formula, symmetry, case, method, result
PdAuSn2, No. 164, "(11-20) surface plane, 6.4 Å film", DFT (PBE), average distance from each atom to its closest neighbor 2.730 Å; vertical distance between the film's topmost and bottommost nuclei 4.123 Å; minimum distance between any two atoms 2.670 Å
K2InAl, I-4m2, -, DFT (PBEsol), lattice parameter a 5.454 Å; unit-cell parameter c 7.709 Å; calculated density 3.187 g/cm3; average distance from each atom to its closest neighbor 3.339 Å; average distance from K to its 8 nearest neighbors 3.339 Å
Ti4Al2CN, No. 164, "(11-20) surface plane, 7.6 Å film", PET-OMAD-S (machine-learned potential), γ_surf 2.48 J m⁻²
Nb4C3, No. 69, -, DFT-LDA, lattice parameter a 6.223 Å; cell length b 6.222 Å; unit-cell parameter c 8.823 Å; calculated density 7.926 g/cm3; average distance from each atom to its closest neighbor 2.152 Å; average distance from C to its 6 nearest neighbors 2.190 Å